| crystal | symmetry | system | theory | remark | result |
|---|---|---|---|---|---|
| gas-phase dissociative electron attachment e⁻ + Nb(NMe2) → Nb + NMe2⁻ | - | - | CCSD(T)//ωB97X-D3(BJ) | not checked against measurements | Eth (thermochemical, 0 K) 3.06 eV |
| In-Ga-Zn oxide (amorphous, 2:1:1 metal atomic ratio) | - | Ga atom (bonded to 4 O; 2.64 Å from the defect) at interstitial H (charge -1; as a hydroxyl; nearest metals In at 2.6 Å, In at 2.6 Å, Ga at 2.6 Å, In at 3.0 Å and In at 3.1 Å) | DFT (r2SCAN) | not checked against measurements; a learned potential made the glass; it may ionize in a larger cell; metals trap two of the electrons, and in HSE06 such forms are almost never as stable as charge +1; includes a lasting rearrangement of the glass; without the cell's charged background, about 0.2 eV higher per unit of positive charge; with the core hole its sign may differ | Ga 1s BE shift (initial state only) vs. mean Ga BE of the defect-free film -0.05 eV; ΔEB(Ga 1s, initial state) with respect to the same site in the defect-free cell -0.01 eV |
| amorphous SiO2 film surface with an areal OH density of 4.1/nm² | - | reaction O-H* + Hf(MeCp)2Me2 → O-Hf(MeCp)2Me* + CH4 (Hf(MeCp)2Me2 = dimethylbis(methylcyclopentadienyl)hafnium) at a full inhibitor layer of acetic acid (bound by AcOH + OH* → C2H3O2* + H2O; 3.4 per nm²), less one molecule per cell,, A = 1.45 nm² per cell | optB88-vdW//r²SCAN+rVV10 | not checked against measurements; an unconfirmed saddle; one patch of a glass that a learned potential made; the slab has a lower form | apparent activation energy relative to the separated reactants -0.40 eV; barrier height measured from the adsorbed state 0.63 eV; ΔETS, inhibited minus uninhibited surface, each at its best site 0.39 eV |
| In-Ga-Zn oxide (amorphous, 4:1:1 metal atomic ratio) | - | In atom (bonded to 4 O; 3.79 Å from the defect) at an O vacancy (charge 0; the missing O was bonded to 2 In, 1 Ga and 1 Zn; nearest metals Ga at 1.3 Å, In at 2.0 Å, In at 2.4 Å, Zn at 2.5 Å and In at 3.5 Å) | LAK on r²SCAN geometries | such values missed their lab check, which had only other elements; a learned potential made the glass; the sign means little, as η is near 1 | QCC C_Q for In-115 -202 MHz |
| reaction Ru(tmm)(CO)3* + O* → Ru(CO)3* + CH2C(CH2)CH2O* on Ru(0001) | - | tmm: trimethylenemethane | rev-vdW-DF2 | this method puts whole depositions too far uphill | reaction energy E_rxn, non-interacting separate adsorbates 0.05 eV |
| reaction W(CO)5(N2)(g) + e⁻ → W(CO)5⁻(g) + N2(g) | - | - | PBE0-D3(BJ)//ωB97X-D3(BJ) | not checked against measurements | Eth (thermochemical, 0 K) -1.18 eV |
| stack of HfO2 on In-terminated InAs(001) | - | interface 2, the lower cation-terminated (001) face of InAs against HfO2 | hybrid DFT (HSE06) | one small model of the interface; this method missed its lab check | ΔEV = EV(InAs) − EV(a-HfO2) 2.16 eV; CBO, CBM of a-HfO2 minus CBM of InAs 3.15 eV |
| activated complex through which CuCl and SiH2I2 exchange ligands in the gas phase to form CuI and SiH2ClI | - | along the singlet reaction coordinate | ωB97X-D3(BJ) | - | Si···Cl separation in the nascent bond 2.71 angstrom; Mayer bond order of the forming Si-Cl bond 0.30 |
| slab model of the tetragonal Hf0.5Zr0.5O2 (112) surface (P42/nmc, free-standing, 8 cation layers) | - | indexed using lattice parameters 3.6, 3.6 and 5.2 Å, Hf planes alternating with Zr planes, 3 exchange(s) of type O → 2 F per 37 Å² on each of the two surfaces | r²SCAN on r²SCAN+rVV10 geometries | not checked against measurements | bulk energy difference ΔE, parent phase minus monoclinic (P21/c) phase 114.1 meV per cation |
| water-solvated [Sn(C2O4)(H2O)2] complex | - | distorted seesaw, singlet, ligand bound by 2 carboxyl O; ligand, in any protonation state: oxalate | B3LYP-D4/C-PCM with no outer waters | - | shortest Sn–O(carboxyl) bond length 2.194 angstrom; longest Sn–O(carboxyl) bond length 2.201 angstrom; min. Sn–water bond length 2.502 angstrom; length of the longest tin–water bond 2.513 angstrom |
| AlH2(CH3)* dissociation to AlH(CH3)* + H* on the Al3Sc(111) surface exposing both Al and Sc | - | - | r²SCAN+rVV10//rev-vdW-DF2 | the same calculation in rev-vdW-DF2 missed its lab check | activation barrier relative to the adsorbed reactant 0.00 eV; Ea,app (from the gas-phase reactant) -2.18 eV |
| baddeleyite-type hafnium oxide | - | nearest-neighbor C_O–F_O pair, charge +2, spin 1/2, on the O site with 3 Hf at a mean 2.08 Å and the O site with 3 Hf at a mean 2.08 Å, about C1 symmetry, nucleus: F with 3 Hf at 2.15 to 2.25 Å, part of the defect, 2.74 Å from the atom with the most spin | r²SCAN on HSE06 geometries | in a test radical the isotropic part was over 25% off the all-electron value | isotropic ¹⁹F hyperfine coupling constant 67.7 MHz; axial component b of the fluorine-19 hyperfine interaction (A∥ = a_iso + 2b) 17.5 MHz |
| Sn on Ta's site in amorphous Cu50Ta50 | - | mean over sites | PBEsol on r²SCAN geometries | not checked against measurements; a learned potential made the glass; only 2 sites gave a value; sites were chosen for an easy hop of the host's atom | impurity–vacancy binding energy with a neighboring V_Ta (positive values mean attraction) 0.38 eV; migration barrier into a neighboring Ta vacancy 0.21 eV |
| W(110) without adsorbates | - | one impact of a neutral 25 eV Ar atom, arriving at 90° to the surface plane, directed at a point 0.1 Å from the highest tungsten atom, line of approach 0.10 Å from top W and 1.48 Å from W 2.1 Å down from the top, target at 0 K | r²SCAN molecular dynamics | one trajectory, not a mean | final Ek(remaining atoms) at t = 320 fs 4.87 eV; ΔE_pot at end of run (320 fs) 5.38 eV; final energy loss to the surrounding solid through damping after 320 fs 2.29 eV |
| wurtzite Al0.67Sc0.33N alloyed with Ga at 16.7% of the cation sites | - | σ = 0, monodomain, single SQS configuration, Al24Sc16Ga8N48 | DFT-PBEsol | not checked against measurements | stiffness coefficient C11 290 GPa; stiffness coefficient C12 146 GPa; stiffness coefficient C13 129 GPa; stiffness coefficient C33 197 GPa; stiffness coefficient C44 90 GPa |
| gaseous SbH2Cl | - | name: chlorodihydridoantimony | B2GP-PLYP-D3(BJ)//ωB97X-D3(BJ) | not checked against measurements | first vertical ionization energy 9.90 eV; IP_ad (cation rearranges during geometry optimization) 9.11 eV; vertical EA 0.03 eV; adiabatic electron affinity 0.90 eV; VDE (anion) 1.88 eV |
| one O solute atom at a substitutional site 5.2 Å under the FM Ni(100) surface | - | oxygen relaxes away from the ideal site | BEEF-vdW on rescaled rev-vdW-DF2 geometries | the same calculation in rev-vdW-DF2 missed its lab check on pure metals | ΔE_subst with H2O(g) → O + H2(g) as the O source and ferromagnetic Ni(s) as the Ni sink 3.03 eV |
| IGZO | P2/m | N_O, ordered cations, at the O site with nearest neighbours 3 In + 1 Zn (d_avg = 2.12 Å), spin moment 0 μB in the +5 charge state and 1 μB in the +4 charge state | DD-r²SCAN + one-dimensional multiphonon theory with HSE06 coupling | it has rearranged away from the named sites; an unsure charge correction; from an extrapolated curve; other routes probably dominate; depends on where the coupling is taken; such values missed their lab check badly, and real capture can be far faster | electron capture cross section by direct multiphonon emission at 300 K for the defect in charge state +5 2.3e-20 cm² |
| Si–Si scission by OH⁻(aq) at Si(OH)2-Si in a Si(100) cluster model (edge site, H-terminated Si10 cage) | - | with 3 extra explicit water molecules and 1 M etchant, via an associative route | LC-ωPBE-D3(BJ)/SMD//B3LYP-D4 | this method missed its lab check; in ωB97M-V/SMD it lies below a neighboring minimum, so is no barrier from that side | free energy of the Si–Si cleavage transition state TS2 at 25 °C relative to the reactants at infinite separation 19.3 kJ mol⁻¹ |
| H-terminated Si(100)-(2×1) (initially one H per dimer atom) with 1.7 H atoms per nm² replaced by Cl | - | recoil ejection of Cl from the surface, T = 0 K, cell area A = 1.18 nm², outward recoil ⊥ surface, outermost Cl bound to 1 surface Si | DFT (r2SCAN) | - | interatomic distance in the Cl–Si bond to the surface before momentum transfer 2.08 angstrom; Bader charge on the kicked Cl atom before the kick -0.75 e |
| the gas-phase reaction Si(OMe)3(OiPr) → Si(OMe)3 + OiPr | - | - | a collision-limit estimate on ωB97M-V//PBE0-D3(BJ) | not checked against measurements | upper limit of log10 k∞ (k∞ in s⁻¹) at 200 °C -38.5; upper limit of log10 k∞ (k∞ in s⁻¹) at 300 °C -28.3; upper limit of log10 k∞ (k∞ in s⁻¹) at 400 °C -21.1 |
| aqueous cleavage of the Si-O bond of SiF3-OSiH3 (a cluster model of SiO2) by water (helped by NH4⁺) | - | with 3 extra explicit water molecules and 1 M etchant, via an associative route | LC-ωPBE-D3(BJ)/SMD//B3LYP-D4 | this method missed its lab check | Gibbs free energy of association of the separated reactants into the reactant complex at 25 °C 31.4 kJ mol⁻¹; free energy of the Si–O bond-forming transition state TS1 relative to the isolated reactants at 25 °C 39.6 kJ mol⁻¹; Gibbs free energy of the first intermediate (adduct) relative to the separated reactants at 25 °C 12.3 kJ mol⁻¹; Gibbs free energy change from the isolated reactants to the second transition state (hydrogen transfer) at 25 °C 16.9 kJ mol⁻¹; relative free energy at 25 °C of the adduct formed as the second intermediate, with the sum of the isolated reactants set to zero 15.9 kJ mol⁻¹; TS3 free energy referenced to the free reactants (H transfer, 25 °C) 39.2 kJ mol⁻¹ |
| amorphous In-Ga-Zn oxide (In:Ga:Zn = 1:3:6) | - | O vacancy holding two H (charge +1; as two H on metals; the missing O was bonded to 4 Zn; nearest metals Zn at 1.8 Å, Zn at 2.1 Å, Zn at 2.5 Å, Zn at 2.8 Å and Ga at 3.4 Å) | DFT (r2SCAN) | not checked against measurements; a learned potential made the glass; the structure isn't a minimum in HSE06; this form is never the stable one in HSE06 | rms width of the whole ESR spectrum from In, Ga and H hyperfine coupling 11.8 mT; standard deviation of the complete electron paramagnetic resonance line shape from hyperfine coupling to all indium, gallium and hydrogen nuclei but the single largest contributor 7.6 mT; normalized participation ratio of the spin density (~150-atom cell) 0.062 |
| Al3Ni | Pnma | Ni_Al, site of multiplicity 8 and symmetry 1 | RPBE + dilute-defect thermodynamics | not checked against measurements | E_f^eff (300 °C, stoichiometric) 0.97 eV; Arrhenius formation energy at 300 °C in Al-rich material (0.2 at.% excess Al) 2.27 eV; Arrhenius formation energy at 300 °C in Ni-rich material (0.2 at.% excess Ni) 0.00 eV |